Crystal & Symmetry & System & Theory & Result \\
\hline
tetraindium tritelluride & R3̄m & As(In) defect (next to 6 Te), 1 in 16 & PBEsol & density of states within about 0.4 eV of the Fermi energy 0.402 states/eV per atom \\
BaTiO3 & Cmm2 & neutral O vacancy (5-fold site), under +2.4% of biaxial strain in the (110) plane, 40-atom cell, from the pure elements & MACE-MPA-0 (machine-learned potential) & defect formation enthalpy ΔH_f 4.7 eV \\